fluorinated (1̄11) surface of monoclinic ZrO₂ with 18.0 F atoms per nm², ligand transfer F* + HBr → Br* + HF, which hands Br to a top Zr atom (originally bonded to 5 F and 3 O), A = 1.33 nm² per surface cell
functional: r2SCAN+rVV10
remark: the ligand ends on another atom; the starting site has a lower form; the surface is metastable, as it has a lower form
Br-Zr distance in the product between the atoms that were meant to bond: 4.25 Å